Calculated properties

When an H atom (neighbours In at 1.78 Å (which has 4 O), In at 2.36 Å (5 O); nearest O at 2.45 and 2.60 Å) at an O vacancy holding two H (charge +2; as one H on metal and a hydroxyl; the missing O was bonded to 3 In and 1 Zn; nearest metals In at 2.0 Å, Zn at 2.3 Å, In at 2.4 Å, In at 2.8 Å and Zn at 2.8 Å) in amorphous In-Ga-Zn oxide (In:Ga:Zn = 2:1:3) is calculated with LAK on r²SCAN geometries (remark: such values missed their lab check, which had only other elements; a learned potential made the glass), the ²H NMR quadrupolar coupling parameter C_Q is 0.051 MHz and the EFG asymmetry parameter η is 0.20.
When an H atom (of a hydroxyl; nearest O at 1.046 and 1.48 Å; its O has Ga at 1.86 Å (which has 4 O), Zn at 2.16 Å (4 O), Zn at 2.20 Å (4 O)) at interstitial H (charge -1; as a hydroxyl; nearest metals Ga at 2.3 Å, Zn at 2.4 Å, Zn at 2.6 Å, Zn at 2.7 Å and Zn at 2.9 Å) in a-Ga-Zn-O (cation ratio Ga:Zn = 1:1) is calculated with LAK on r²SCAN geometries (remark: such values missed their lab check, which had only other elements; a learned potential made the glass; metals trap two of the electrons), the ²H NMR quadrupolar coupling parameter C_Q is 0.103 MHz and the EFG asymmetry parameter η is 0.14.
When an H atom (of a hydroxyl; nearest O at 0.981 and 2.53 Å; its O has Zn at 2.08 Å (which has 5 O), In at 2.17 Å (6 O), In at 2.32 Å (6 O)) at interstitial H (charge -1; as a hydroxyl; nearest metals In at 2.2 Å, In at 2.5 Å, Zn at 2.5 Å, In at 2.9 Å and Zn at 3.2 Å) in a-In-Zn-O (cation ratio In:Zn = 2:1) is calculated with LAK on r²SCAN geometries (remark: such values missed their lab check, which had only other elements; a learned potential made the glass; it may ionize in a larger cell; metals trap two of the electrons, and in HSE06 such forms are almost never as stable as charge +1), the ²H NMR quadrupolar coupling parameter C_Q is 0.261 MHz and the EFG asymmetry parameter η is 0.07.